hexagonal magnesium iridium copper boride (Mg$_3$Ir$_3$Cu$_2$B) (No. 189); r²SCAN (remark: metallic, and in good metals electrons carry most of the heat); bulk-to-shear modulus ratio 2.18; speed of longitudinal sound waves 4.95 km s⁻¹; transverse acoustic velocity 2.64 km s⁻¹; average elastic wave velocity v$_m$ 2.95 km s⁻¹; Debye temperature θ$_D$ 371 K; minimum lattice thermal conductivity κ$_{min}$ 1.0 W m⁻¹ K⁻¹
HoCoGe2 (Cmcm); r²SCAN; real relative permittivity (n² − k²) at 633 nm 2.2; ε″(633 nm) 11
orthorhombic intermetallic Sr$_2$Au$_6$GaSn (No. 59); r²SCAN; volume per atom 23.9 Å^3/atom
tetragonal silver palladium telluride (Ag$_2$Pd$_{14}$Te$_9$) (No. 87); r²SCAN; small-sphere absorption in water over the 400–700 nm range 23 μm²/μm³; small-sphere absorption in water over the 700–1350 nm range 4.6 μm²/μm³